- RhAsS [P2₁3]: r2SCAN+rVV10 As EFG Vzz 25.18 10²¹ V/m², ηQ(As) 0.00, ⁷⁵As NQR frequency 94.66 MHz, ⁷⁵As quadrupole coupling constant 189.33 MHz